Computed values

hexagonal SiC (P6$_3$mc), substitutional Ge on the Si site at the Si-core 90° Shockley partial in the basal plane, 4H polytype, Burgers vector 1/3⟨1-100⟩, line along ⟨11-20⟩, glide plane (0001), core structure: glide set, with the single-period reconstruction, one defect per 12.3 Å of line
functional: r2SCAN
Ge nearest-neighbour distance at the dislocation core (q = 0): 1.93 Å
net atomic charge of Ge at the dislocation core from Löwdin population analysis, charge state 0: 0.56 e
distance r from the core center, most stable site, charge state 0: 1.3 Å
excess Voronoi volume of its most stable site in the clean dislocation core, for charge state 0: 13.2 %